Simulation summary

Task: estimate the PBEsol result for Si: silicon with 1 Na added and 3 Si removed, in charge state −1, structure 921bc1.
Answer: ΔE vs. initial structure -2.34 eV